Simulation summary

intermetallic Zr2PdAl3 [R-3m, No. 166], vanadium at the zirconium position, 1 in 8
functional: MS-PBEl
density of states within about 0.4 eV of the Fermi energy: 0.691 states/eV per atom
spin polarization ratio near the Fermi energy: -7.56 %
total magnetization of the cell: 4.455 μB
highest spin moment of any atom: 2.310 μB

cadmium mercury sulfide Cd2HgS3 [P3m1, No. 156]
functional: PBEsol
calculated width of the largest electronic gap close to EF: 0.324 eV
calculated HOMO-LUMO gap: 0.324 eV

barium gold germanide Ba2Au6Ge3 [P31m, No. 157], neutral gold self-interstitial (Au_{i}), 33-atom cell
functional: TM
density of states within about 0.4 eV of the Fermi energy: 0.389 states/eV per atom

SrSeO3 [P21/m], (100) surface, 8.4 Å film
functional: HSE06
calculated Eg (direct): 5.353 eV

Bi2Sb4Se3Te6 [Cm, No. 8], 2D sheet, 2 layers
functional: HSE12s
calculated band gap Eg: 0.78 eV

BrO2U [Cmcm, No. 63]
functional: r²SCAN+D3(BJ)
highest spin moment of any atom: 0.861 μB

intermetallic PuPt (001) surface [Cmcm, No. 63], 4.2 Å film
functional: PBEsol
remark: doubtful: differences from other cells or methods may come from unequal k-meshes, smearings or other settings
highest spin moment of any atom: 4.873 μB

Hf2N2O (010) surface [P21/m, No. 11], 3.4 Å film
functional: LDA
ionization potential (IP): 5.22 eV

CaZn11 [I41/amd], neutral Zn vacancy (site 1 of 3), 24-atom cell
functional: r²SCAN
density of states within about 0.4 eV of the Fermi energy: 0.216 states/eV per atom

SnGe2Te6 [C2/c]
functional: HSE06
calculated Eg (direct): 0.921 eV

InSn3, (0001) film, about 11 Å thick, with Pb for the outermost In
functional: r²SCAN
workfunction: 4.06 eV

intermetallic ZrNb3Ta2Au4 [Amm2, No. 38]
functional: PET-MAD-S 1.6 (machine-learned potential)
volume: 18.1 Å³ per atom